Simulation summary

formula  symmetry  functional  remark  result
NbPt₂SSe₅  P3m1, no. 156  r2SCAN  -  density of electronic states g(E) within roughly 0.2 eV on either side of the Fermi level 0.277 states/eV per atom
F₈SbTl  Amm2, no. 38  evGW0@r²SCAN  -  power reflection coefficient at 589 nm 4.071 %; refractive index at 589 nm 1.506; imaginary refractive index (589 nm) 0.000; refractive index at 193 nm 1.667; imaginary refractive index (193 nm) 0.142
PbSnTe₃Zn  I4mm, no. 107  MS-PBEl  -  formation enthalpy -0.20 eV atom⁻¹
NiPd3InSn  P3m1  PBEsol  -  formation enthalpy -0.39 eV atom⁻¹
C₅TiV₄  R3̄m, no. 166  GFN1-xTB (tight binding)  -  average volume per atom 8.8 Å^3/atom
PbHfSiO5  C2/c  HSE06  -  calculated min. direct gap 4.895 eV; hole effective mass (harmonic mean over directions) 1.133 mₑ
BaFe2As4O14  C2/c  PBEsol  not the ground state  average volume per atom 13.6 Å^3/atom
AgCu₆Ge  P6̄m2, no. 187  SevenNet-l3i5 (machine-learned potential)  -  Hill shear modulus 30.54 GPa; Young's modulus (Voigt–Reuss–Hill average) 84.94 GPa; elastic modulus C11 169.3 GPa; elastic modulus C12 113.3 GPa; elastic modulus C13 103.2 GPa; elastic modulus C33 188.4 GPa